Calculated properties

## tetragonal Ag16Zn8GeSi7Se32 [I-4], (103) surface plane
r2SCAN results
γ_surf: 0.43 J/m^2

## triclinic TeSO5 [P-1], (101) surface plane
r2SCAN results
γ_surf: 0.20 J/m^2

## cubic Ba3Rh4Sn4 [I-43m], (411) surface plane
r2SCAN results
γ_surf: 0.88 J/m^2

## monoclinic SnH4 [C2/c], (10-1) surface plane
r²SCAN+rVV10 results
γ_surf: 0.08 J/m^2

## double perovskite La2NiPtO6, (111) surface plane
r2SCAN results
γ_surf: 1.46 J/m^2

## monoclinic Ti8C3N2 [C2/m], (111) surface plane
r2SCAN results
γ_surf: 2.38 J/m^2

## tetragonal Mg2Zr2Ti [I4/mmm], (001) surface plane
r2SCAN results
γ_surf: 0.95 J/m^2

## Sr5Rh14B10 [Fmmm], (117) surface
r2SCAN results
γ_surf: 1.69 J/m^2

## low-temperature tetragonal La2NiO4, (001) surface plane
r2SCAN results
γ_surf: 1.14 J/m^2

## chalcopyrite MgGeAs2, (100) surface plane
r2SCAN results
γ_surf: 0.79 J/m^2

## triclinic Fe2Co13 [P-1], (-113) surface plane
r2SCAN results
γ_surf: 2.43 J/m^2

## 1T-TiSe2, (0001) surface plane
r²SCAN+D4 results
γ_surf: 0.15 J/m^2

## monoclinic CuGa15Bi8P8 [C2], (021) surface plane
r²SCAN+rVV10 results
γ_surf: 0.78 J/m^2

## rhombohedral ErNb2Fe9 [R-3m], (02-21) surface plane
r2SCAN results
γ_surf: 2.33 J/m^2

## tetragonal CaGaN [P4/nmm], (110) surface plane
r2SCAN results
γ_surf: 0.63 J/m^2

## orthorhombic BaLu2O4 [Cmcm], (110) surface plane
r2SCAN results
γ_surf: 1.03 J/m^2